First-principles data

HSE06 (partly with r²SCAN force constants) + T-matrix and Boltzmann transport gives O on C's site in 4H-SiC (P63mc) (4H polytype, hexagonal (h) C site, charge +2, no free-carrier scattering, 1e20 defects/cm³, averaged over directions) (remark: the same calculation in r2SCAN missed its lab check on dopants that give free carriers; the defect's scattering is probably a little low) a lattice thermal conductivity κ_L at room temperature for a boundary mean free path of 20 nm of 27.7 W m⁻¹ K⁻¹, a lattice thermal conductivity κ_L at room temperature for a boundary mean free path of 100 nm of 64.2 W m⁻¹ K⁻¹ and a lattice thermal conductivity κ_L at room temperature for a boundary mean free path of 1000 nm of 126 W m⁻¹ K⁻¹.